Computed values

Calculations on Bi4SOSe2Cl4 (Cm, #8) with HSE06+D3(BJ) yield an electron effective mass of 0.70 m_0.